First-principles data

B33 HfPt by r²SCAN → ρ$_{calc}$ 16.63 g cm⁻³, E$_{hull}$ (compound itself excluded from the hull) -158 meV per atom, cohesive energy of the solid 7.24 eV per atom, N(E$_F$) 0.40 per eV per atom